orthorhombic Sc6SbSe4 in Cmcm by DFT (r2SCAN) => mean Bader basin volume (Sc) 13.2 Å³, mean Bader basin volume (Sb) 39.9 Å³, mean Bader basin volume (Se) 29.1 Å³
orthorhombic K2CaCdBi2 in Ibam by r2SCAN+rVV10 => field gradient Vzz (K) -0.89 ×10²¹ V/m², field gradient's asymmetry (K) 0.50, quadrupole coupling size (K) 1.30 MHz, highest NQR line (K) 0.677 MHz, field gradient Vzz (Ca) 1.14 ×10²¹ V/m², field gradient's asymmetry (Ca) 0.70
rhombohedral K6CuF12 in R-3 by DFT (r2SCAN) => energy of formation -2.3 eV per atom
monoclinic C16H14CoN8 in P21/c by r2SCAN+rVV10 => net moment 0.1 μB per atom